r²SCAN+U run on V2O3F (P4/m) finished: formation energy = -2.62 eV/atom
r²SCAN run on Mo3Ir (Pm-3n) finished: formation energy = -0.10 eV/atom
optB86b-vdW run on BiCd(OH)Te₂·5H₂O (No. 8) finished: formation energy = -0.88 eV/atom
r²SCAN run on RaSn3 (P63/mmc) finished: formation energy = -0.43 eV/atom